DFT results

compound  symmetry  system  functional  remark  result
Rb2CaBr2I2  I4/mmm  -  PET-MAD-S 1.6 (machine-learned potential)  -  lowest zone-center optical phonon frequency (negative if imaginary) 31.69 cm-1
Sc2PdAl4Ge2  I4/mmm  -  PET-OMat-S (machine-learned potential)  -  lowest zone-center optical phonon frequency (negative if imaginary) 74.42 cm-1
Sc8Au6InGa  C2/m  -  PET-OMAD-S (machine-learned potential)  -  lowest zone-center optical phonon frequency (negative if imaginary) 26.61 cm-1
C38H22  P2_1/c  at 0.5 GPa  PET-MAD-S 1.6+D3(BJ) (machine-learned potential)  -  lowest zone-center optical phonon frequency (negative if imaginary) 33.62 cm-1
In2Cu2BiSb  P-4m2  -  LDA  -  lowest zone-center optical phonon frequency (negative if imaginary) 53.94 cm-1
TiAg2Al  P4/mmm  -  EAM (force field)  doubtful: it relaxed to a cell whose proportions differ from the given one's by over 8%  lowest zone-center optical phonon frequency (negative if imaginary) 71.51 cm-1
CaOsF6  R-3m  -  r2SCAN  -  lowest zone-center optical phonon frequency (negative if imaginary) -882.0 cm-1
YGeTaO6  P312  -  PBEsol  -  lowest zone-center optical phonon frequency (negative if imaginary) 89.16 cm-1; average electronic part of the relative permittivity 4.466; photon energy at which the absorption coefficient reaches 10 μm⁻¹ 4.133 eV; reflectance (589 nm) 14.92 %; RI at 589 nm 2.259; Im(ñ) at 589 nm 0.000